First-principles data

Crystal, System, Functional, Remark, Substitution energy [eV]
chalcopyrite zinc tin diarsenide, "zinc-site silicon, 1-in-10 replacement", MS-PBEl, doubtful: it includes the strain energy of another functional's geometry, 1.5